First-principles data

With PBEsol, we obtain for Ag2Al2SSe3 (C2) a me* of 0.15 m_0.